Crystal, Symmetry, System, Method, Remark, Result
amorphous InGaZnO4, -, "O atom (bonded to 1 Ga and 3 Zn at 1.82 to 2.16 Å), defect-free, melt-quenched sample 5", LAK on r2SCAN geometries, such values missed their lab check; a learned potential made the glass, ¹⁷O quadrupolar coupling constant C_Q -2.19 MHz
wurtzite GaN, P63mc, "Si on Ga's site next to interstitial H, charge 0", DFT (r2SCAN), -, "avg. Bader charge (2 Ga sites, 3.4 Å from defect center) 1.62 e; net Bader charge of one gallium atom located 3.5 Å from the centre of the defect 1.61 e; avg. Bader charge (3 Ga sites, 4.0 Å from defect center) 1.61 e"
Ge(100)-2×1 saturated with one OH and one H per dimer (OH groups aligned on one side of the row), -, "band of the antisymmetric C-H stretch of CH3 bonded to N (the highest in wavenumber of 3 such; one mode per cell) at the reacting site after the step O-H* + Hf(NEtMe)4 → O-Hf(NEtMe)3* + HNEtMe, in-plane cell area of 1.3 nm²", DFT (PBEsol), the product may have lower forms, average length of the stretching bonds 1.103 angstrom
a-In–Ga–Zn–O with cation ratio In:Ga:Zn = 1:1:4, -, "Zn atom (bonded to 4 O at 1.93 to 2.05 Å), defect-free, melt-quenched sample 2", LAK on r2SCAN geometries, such values missed their lab check; a learned potential made the glass, nuclear quadrupole coupling constant C_Q of ⁶⁷Zn -17.7 MHz
orthorhombic titanium disilicide, "Fddd, no. 70", "chromium on the titanium site, lattice parameters ordered a < b < c", DFT (PBEsol), not checked against measurements, "relative formation energy of Cr (most stable site = 0) under extreme Ti-rich conditions, at which a native defect forms at no energy cost 0.00 eV; relative formation energy of Cr (most stable site = 0) under extreme Si-rich conditions, at which a native defect forms at no energy cost 0.00 eV; ΔEf relative to the most stable Cr site (midpoint chemical potentials) 0.00 eV"
one K atom on free-standing monolayer 1H-WSe2 with two neighbouring Se vacancies in the upper face, -, where it lands from above, r2SCAN+rVV10, -, net Bader charge of K 0.87 e; m_Hirshfeld(K) 0.01 μ_B; M_tot 1 μ_B; nearest-neighbor K–Se distance 3.45 angstrom; nearest-neighbor K–W distance 3.72 angstrom
alpha-aluminium oxide, -, "selenium on the oxygen site, defect conc. 1E20/cm³, charge 0", PBEsol (partly with r2SCAN force constants) + T-matrix and Boltzmann transport, the same calculation in r2SCAN missed its lab check, average defect scattering rate of 2 THz phonons from the force-constant difference alone 0.79 ns⁻¹; average defect scattering rate of 3 THz phonons from the force-constant difference alone 4.6 ns⁻¹; average defect scattering rate of 4 THz phonons from the force-constant difference alone 19 ns⁻¹; average defect scattering rate of 6 THz phonons from the force-constant difference alone 190 ns⁻¹; average defect scattering rate of 8 THz phonons from the force-constant difference alone 170 ns⁻¹; average defect scattering rate of 12 THz phonons from the force-constant difference alone 200 ns⁻¹
orthorhombic barium monogermanide, "Cmcm, no. 63", "structure optimized with r2SCAN, axes chosen so that b > a > c", r2SCAN + Boltzmann transport with a constant mean free path, not checked against measurements, "transverse ordinary magnetoresistance Δρ/ρ0 (three-axis mean, B × mean free path = 100 T·nm) 2.8 %; transverse ordinary magnetoresistance Δρ/ρ0 (three-axis mean, B × mean free path = 1000 T·nm) 140 %; longitudinal Lorentz-force magnetoresistance Δρ/ρ0 (three-axis mean, B × mean free path = 100 T nm) 0.26 %; longitudinal Lorentz-force magnetoresistance Δρ/ρ0 (three-axis mean, B × mean free path = 1000 T nm) 4.3 %"
tetragonal P42/nmc ZrO2 with Sc substituting 6.25% of the cation sites and charge-compensating vacancies on 1.56% of the O sites, -, "film constrained in plane to the (111) net of the polar phase, biaxially strained by 0%, own lowest-energy orientation, alloy modeled by one Zr30Sc2O63 SQS", r2SCAN+rVV10, this method missed its lab check, energy referenced to the polar Pca21 film 11.1 meV per formula unit
AlH(MeCp) adsorbed on Al/Sc-terminated Al3Sc(111), -, -, rev-vdW-DF2, -, total net Bader charge summed over the adsorbate atoms -0.21 e; ΔΦ (after minus before adsorption) at one adsorbate per 1.16 nm² -0.58 eV; wavenumber of the stiffest harmonic adsorbate mode 3153 cm^-1
Cl-covered Si(100)-p(2×1) with all dimers doubly occupied (one Cl per dimer Si), -, "Si atom (in SiH3; bonded to 3 H, and to Cl of the surface) of reacted Si2H6 (split into ClH3Si (with Cl from the slab, with no bond to the surface) and SiH3 (on Si)), areal coverage of 0.85 per square nanometer", r2SCAN ΔSCF on r2SCAN+rVV10 geometries, not checked against measurements; other products may be lower, Si 2p3/2 BE shift (reference: Si attached to Si and 3 H in Si2H6 vapor) 0.21 eV; ΔBE_initial-state(Si 2p3/2) vs. Si bonded to 3 H and Si in Si2H6(g) 1.18 eV; Si 2p3/2 BE shift due to final-state effects (ref. Si bound to 3 H and Si in Si2H6 vapour) -0.97 eV
amorphous In-Ga-O with In:Ga = 3:1, -, "In atom (with a share of the trapped electrons; neighbours O at 2.10, 2.12, 2.21, 2.30 and 2.40 Å; nearest metal In at 2.80 Å; 2.69 Å from the defect) at interstitial H (charge -1; as a hydroxyl; nearest metals In at 2.7 Å, In at 2.7 Å, In at 2.7 Å, In at 2.8 Å and In at 2.9 Å)", DFT (r2SCAN), "a learned potential made the glass; it may ionize in a larger cell; metals trap two of the electrons, and in HSE06 such forms are almost never as stable as charge +1", number of s electrons gained within the atom's sphere on introducing the defect 0.06
AlB2-type ScB2, P6/mmm, -, PBEsol + Boltzmann transport, the same calculation in r2SCAN missed its lab check, "electron mean free path λ along a at 295 K, from the ρλ product and the phonon-limited resistivity 13.0 nm; electron mean free path in the c direction at 295 K, as the ρλ product over the electron-phonon resistivity 13.4 nm; λe along a (current-weighted, T = 295 K) 14.4 nm; current-weighted electron mean free path along the c axis at 295 K 15.0 nm"
CH3CH(CH2)NCHCNC adsorbed on δ-Ni2Si(100) (b < a < c setting) with Ni termination, -, -, optB88-vdW//rev-vdW-DF2, the same calculation in rev-vdW-DF2 missed its lab check, E_f [CH4(g)/NH3(g)/H2(g) reference] 7.65 eV
amorphous HfO2 film surface with an areal OH density of 6.7/nm², -, "reaction [C4H4N]* + HfCl4 → Cl* + [C4H4N]HfCl3 at a full inhibitor layer of pyrrole (bound by pyrrole + OH* → C4H4N* + H2O; 3.3 per nm²), 1.19 nm² supercell, gas pressure 10 Pa", transition-state theory on optB88-vdW//r2SCAN+rVV10, "not checked against measurements; from a constrained structure, not a true saddle; one patch of a glass that a learned potential made; the products lie above the transition state; with estimated vibrations", "Arrhenius parameter Ea for the rate constant from the adsorbed state at 250 °C 0.58 eV; lg(k/s⁻¹) for the reaction starting from the adsorbed state, 250 °C 7.6; log10 of the reactive sticking coefficient at 250 °C -1.1"
amorphous SiO2 film surface with an areal OH density of 4.1/nm², -, "reaction O-H* + RuO4 → O-RuO3(OH)* at a full inhibitor layer of pivalic acid (bound by tBuCOOH + OH* → C5H9O2* + H2O; 2.8 per nm²), A = 1.45 nm² per cell", r2SCAN+rVV10, one patch of a glass that a learned potential made; the slab has a lower form, Bader charge on the reacting H atom in the transition state 0.65 e; Bader charge on the reacting Ru atom in the transition state 2.43 e
Ti substituting for Al at the coincidence interface of Al3Sc(111) with O-terminated α-quartz SiO2(0001), -, "one solute atom per 0.87 nm², matched at 3:4 surface cells, rotated by 30°, SiO2 strained by 1.7% and 1.7%", DFT (r2SCAN), "not checked against measurements; an idealized interface, with no sites tried inside the SiO2; the partner has distorted; a lower structure may exist", impurity segregation energy at the most favourable site with respect to a substitutional lattice site in bulk Al3Sc (negative = exothermic) -0.65 eV
reaction Rh(CH2CHCH)* → Rh* + CH2CHCH* on Si-terminated MnP-type RhSi(011) (axes b < a < c), -, -, rev-vdW-DF2, this method missed its lab check; DFT didn't follow the whole path, energy barrier for the surface reaction from the adsorbed initial state 0.44 eV
β-silicon nitride, -, "pair made of carbon on the nitrogen site and a vacancy on the nitrogen sublattice, charge -1, spin 1/2, on the N site with 3 Si at a mean 1.73 Å and the N site with 3 Si at a mean 1.74 Å, about Cs symmetry, nucleus: N with 3 Si at 1.72 to 1.77 Å, 1.77 Å from the atom with the most spin", DD-PBE0 on HSE06 geometries, -, isotropic part of the nitrogen-14 hyperfine tensor 32.8 MHz; axial part b of the ¹⁴N hyperfine interaction (A∥ = a_iso + 2b) 3.82 MHz; ¹⁴N NQCC -2.28 MHz; site spin magnetisation (Voronoi-cell integration) 0.081 electrons
parallel bilayer of PtS2 on H-MoTe2 midway between AbA BcA and AbA CaB stacking, -, "sites labeled bottom to top, uppercase for anions and lowercase for cations, strained to the same lattice parameter", rev-vdW-DF2 in Quantum ESPRESSO on VASP's geometries, not checked against measurements; sensitive to the choice of valence shells, energy with respect to AbA BcA stacking 33.06 meV per unit cell
bare Mo(110), -, "reaction Si(NCO)4 → Si(NCO)3* + NCO*, 1.12 nm² cell", r2SCAN+rVV10, this method missed its lab check on barriers, activation energy Ea referenced to the adsorbed state 0.97 eV; apparent barrier (transition state vs. separated reactants) -4.20 eV
rutile GeO2, P42/mnm, "vacancy of Ge, charge -2, spin 1, about Ci symmetry, nucleus: Ge with 6 O at 1.87 to 1.94 Å, 3.27 Å from the atom with the most spin, mean of 2 alike", hybrid DFT (HSE06), -, CQ(⁷³Ge) 17.6 MHz; η_EFG 0.76; site spin magnetisation (Voronoi-cell integration) -0.001 electrons; site-projected net spin of p character (PAW sphere) -0.001 electrons
amorphous Ga2O3, -, O atom (of those within 4 Å) whose 1s level changes most at an O vacancy (charge 0), LAK ΔSCF on r2SCAN geometries, not checked against measurements; a learned potential made the glass; some sites include a lasting rearrangement of the glass, "O 1s core-level shift (CLS) averaged over 17 sites and referenced to the mean O binding energy in the defect-free film 0.00 eV; XPS binding-energy shift of O 1s from the oxygen average in the defect-free film (lowest value among 17 sites) -0.89 eV; O 1s core-level shift (CLS) from the mean O 1s BE of the defect-free film, maximum across 17 sites 0.75 eV; 1-sigma scatter of the oxygen 1s core-electron binding energy shift (ΔCEBE) across 17 sites 0.57 eV; mean O 1s core-level binding-energy shift over the 12 sites bonded to 3 Ga (relative to the O mean in the defect-free film) 0.03 eV; mean O 1s core-level binding-energy shift over the 3 sites bonded to 4 Ga (relative to the O mean in the defect-free film) 0.43 eV"
CoCp(CO)2 adsorbed on bare AlN(10-10), -, "coverage 1.08 × 10¹⁴ cm⁻², molecular state", r2SCAN+rVV10, not checked against measurements, adsorption energy (negative if bound) -3.56 eV